Computed values

initially bare Ir(111), after adsorbing 15.7 H per nm², 0.76 nm² cell | r2SCAN+rVV10 (remark: from a provisional projection) | mean H-Ir ICOHP (added H bonded to 3 Ir, in an fcc hollow): -1.65 eV | mean H-Ir bond order ICOBI (added H bonded to 3 Ir, in an fcc hollow): 0.22